Computed values

aqueous equilibrium [CrO3Cl]⁻ + Cl⁻ + H⁺ ⇌ [CrO2Cl2(OH)]⁻ by ωB97M-V/SMD//B3LYP-D4 with 12 explicit outer waters (remark: not checked against measurements, and ωB97M-V/SMD's mean absolute error on binding constants is 1.8 log units; a species often fell apart among outer waters) → logarithmic equilibrium constant log K at 25 °C -11.7, standard reaction Gibbs energy at 25 °C 67.0 kJ mol⁻¹
Ge(110), with one H on each top Ge atom, etch step (*Ge)GeF3 + HF(g) + NH3(g) → *GeH + GeF4(g) + NH3(g) (HF breaking the last Ge-Ge back bond, with NH3 as the proton's relay; once the site has reacted with 2 HF), 1.36 nm² cell by rev-vdW-DF2//r2SCAN+rVV10 (remark: r2SCAN+rVV10 missed its lab check on barriers; a higher saddle may lie on the way; a lower path may exist; the saddle covers only a later part of the step) → E(TS) − E(adsorbed state) 0.79 eV, TS energy relative to separated reactants -0.25 eV
gas-phase reaction AlH2(SiH3) → AlH(SiH3) + H by PBE0-D3(BJ) → length of the Al-H bond to the dissociating ligand before dissociation 1.588 angstrom, Wiberg-Mayer bond order to the leaving group (total) 0.93, relaxed force constant (1/compliance constant) of the scissile bond 207 N/m, total Bader charge of the departing ligand in the reactant complex -0.74 e, electronic dissociation energy to frozen fragments 339 kJ mol⁻¹
Ta (Im-3m), Rh on Ta's site at the 1/2⟨111⟩ edge dislocation, Burgers vector 1/2⟨111⟩, line along ⟨112⟩, glide plane (110), one defect per 8.0 Å of line by r2SCAN on PBEsol geometries (remark: this method missed its lab check) → binding energy to the dislocation (positive = attractive) 0.34 eV
amorphous InGaZnO4 (a-InGaZnO4), O atom (bonded to 1 Ga and 3 Zn; 3.65 Å from the defect) at interstitial H (charge +1; as a hydroxyl; nearest metals In at 2.5 Å, In at 2.7 Å, In at 2.7 Å, Ga at 2.7 Å and Ga at 2.8 Å) by DFT-r2SCAN (remark: not checked against measurements; a learned potential made the glass; without the cell's charged background, about 0.2 eV higher per unit of positive charge; with the core hole its sign may differ) → initial-state contribution to the O 1s binding energy shift from the average over O atoms in the defect-free film -0.22 eV, initial-state oxygen 1s core-electron binding energy minus that of the same atom without the defect 0.02 eV
Mo (Im-3m), free-standing 1.69 nm diameter [100] nanowire, 45 atoms per repeat by RPBE on rescaled r2SCAN geometries → g(EF), electronic density of states per atom at the Fermi level 0.998 states/(eV atom)
alpha-quartz SiO2 (P3221), Hf on Si's site next to interstitial O, charge -2, C1 symmetry by DFT-r2SCAN → d(O–Si) at the defect 1.689 angstrom, total spin magnetic moment 0 μ_B
a-Ga-Zn-O (cation ratio Ga:Zn = 2:1), O atom (bonded to 3 Ga at 1.87 to 1.93 Å) (the higher in coupling of 2 such), defect-free, melt-quenched sample 1 by DFT-r2SCAN (remark: such values missed their lab check; a learned potential made the glass) → electric quadrupole coupling constant C_Q of the O-17 nucleus 5.63 MHz, EFG asymmetry parameter η 0.08
zinc-blende GaAs (F-43m), In on Ga's site, with the pure elements as reservoirs by r2SCAN with HSE06 band edges (remark: not checked against measurements) → defect formation energy with EF halfway between the VBM and CBM 0.32 eV, equilibrium charge state for a mid-gap Fermi level 0.00 e
amorphous Ta2O5 with 4.7 OH per nm², reaction O-H* + HfCp(OMe)3 → O-Hf(OMe)3* + CpH (HfCp(OMe)3 = (cyclopentadienyl)trimethoxohafnium), 1.27 nm² cell by HSE06-D3(BJ)//r2SCAN+rVV10 (remark: not checked against measurements; one patch of a glass that a learned potential made; the slab has a lower form) → adsorbed-product state energy with respect to the isolated reactants -1.63 eV, E(separated products) − E(separated reactants) -1.26 eV, energy required to desorb the gaseous product 0.37 eV
ferroelectric LiNbO3 (R3c), N on O's site, with the pure elements as reservoirs by DFT-HSE06 (remark: not checked against measurements) → defect formation energy with EF halfway between the VBM and CBM 4.82 eV, equilibrium charge state for a mid-gap Fermi level -1 e, defect formation energy ΔHD,q (q = +4, EF = EV) -4.55 eV, defect formation energy ΔHD,q (q = -1, EF = EV) 7.43 eV
iPrOH adsorbed on Ru(0001), with a quarter layer of O in hcp hollows (2×2), coverage 0.99 per nm², intact by rev-vdW-DF2 → minimum O-Ru distance between adsorbate O and surface Ru 2.20 angstrom
gas-phase reaction AlMe2Br → AlMeBr + Me by a collision-limit estimate on PBE0-D3(BJ) (remark: not checked against measurements) → log₁₀ of the upper-bound high-pressure-limit rate coefficient in s⁻¹ at 200 °C -18.4, log₁₀ of the upper-bound high-pressure-limit rate coefficient in s⁻¹ at 300 °C -12.1, log₁₀ of the upper-bound high-pressure-limit rate coefficient in s⁻¹ at 400 °C -7.6
cubic rocksalt (B1) AlN with 33.3% ytterbium substitution on the cation sublattice, 0 GPa, Al32Yb16N48 quasirandom supercell, single configuration by r2SCAN+rVV10 → Bader charge of Al (average) 2.50 e, Bader charge of Yb (average) 1.93 e, Bader charge of N (average) -2.31 e
gaseous InHEt2⁺, doublet, cation of: diethylhydridoindium by ωB97X-D3(BJ) → In partial atomic charge (Hirshfeld) 0.74 e, Hirshfeld charge of the lone H atom attached to the central In atom -0.07 e, least positive Hirshfeld charge on one ethyl ligand 0.04 e, most positive Hirshfeld charge on one ethyl ligand 0.29 e, Hirshfeld spin population ρ_spin(In) 0.15, Hirshfeld spin population ρ_spin of the single-atom H substituent on the central In 0.02
rutile TiO2 with 2 Ga for Ti and 2 Sb for Ti in 8 formula units, lowest arrangement found, stress-free, space group Cmmm by HSE06 on r2SCAN+rVV10 geometries (remark: not checked against measurements) → computed electronic band gap 3.3 eV
bare Co(0001), surface Co atom (bonded to 9 Co, and to 2 C of the adsorbate; 0.1 Å above the adsorbate-free surface's top heavy atom) beside the adsorbed product of the step aniline → NHPh* + H* (aniline dissociates at a bond to H), coverage 1.19 per nm² by r2SCAN+rVV10 (remark: the product may have lower forms) → smallest bond length d(Co–Co) 2.43 angstrom, maximum Co–Co bond length 2.58 angstrom, closest Co–C contact distance to the adsorbate 2.03 angstrom, longest Co–C(ads) bond length 2.30 angstrom
gaseous Ir(NH2)⁻, doublet, anion of: amidoiridium by ωB97X-D3(BJ) → zero-point vibrational energy 0.654 eV
free-standing (100) slab of antipolar orthorhombic (Pbca) Hf0.5Zr0.5O2 with 6 cation layers, indexed on a 10.0 × 5.2 × 5.1 Å cell, Hf and Zr in alternate planes, in-plane lattice relaxed, with areas as cut, bare by LDA on r2SCAN+rVV10 geometries (remark: not checked against measurements) → surface energy γ (mean of both faces) 2.1 J m⁻², energy above the bulk monoclinic (P21/c) polymorph 593.0 meV per cation, ΔE_bulk of the parent phase relative to the m-phase (P21/c) 26.8 meV per cation, abs(E_vac(top face) − E_vac(bottom face)) 0.00 eV
SiHCl on Si-terminated Mo5Si3(110) by optB88-vdW//rev-vdW-DF2 (remark: the same calculation in rev-vdW-DF2 missed its lab check) → energy of formation from SiH4(g), HCl(g) and H2(g) -1.78 eV
organosilicate glass (SiCOH) with CH3/Si = 1 (Si22C22O33H66 model), reaction Si-O + H2 → Si-H + H-O of one molecule with one Si-O bond, at a typical Si–O–Si linkage of 149°, breaking bond 1.64 Å, target Si bonded to 2 O and 2 C, leaving O to 2 Si by r2SCAN+rVV10 (remark: this method missed its lab check on reaction energies; the glass is a bond-switching model) → Gibbs free energy of reaction at 25 °C with each gas at 1 bar 1.72 eV, Gibbs free energy of reaction at 400 °C with each gas at 1 bar 2.19 eV, Gibbs free energy of reaction at 900 °C with each gas at 1 bar 2.82 eV
an O vacancy with added 2 H near the interface of amorphous SiO2 on amorphous InGaZnO4, 6.4 Å into the amorphous InGaZnO4 from interface 1 by TASK (remark: one site in one model; a metastable level in HSE06; the glass itself may hold the carrier; the passivant doesn't stay bonded at the defect; an unsure charge correction; its depth differs with its charge; the same calculation in HSE06 missed its lab check) → thermodynamic charge-state transition energy (+3/+2) measured from the valence band top of amorphous InGaZnO4 0.47 eV
AlCo (Pm-3m) by r2SCAN on rescaled PBEsol geometries (remark: not checked against measurements) → ballistic conductance per cross-sectional area of the bulk crystal for [100] transport at 300 K 0.416 ×10¹⁵ S/m²
one Ag atom filling a single Mo vacancy 0.6 Å beneath the Si-terminated (110) facet of Mo3Si by BEEF-vdW on rescaled rev-vdW-DF2 geometries (remark: the same calculation in rev-vdW-DF2 missed its lab check on pure metals) → formation energy of substitutional Ag on the Mo site (referenced to the elemental solids) 0.87 eV, solute segregation energy (zero at the corresponding site 4.1 Å deep, negative where this site is more stable) -2.04 eV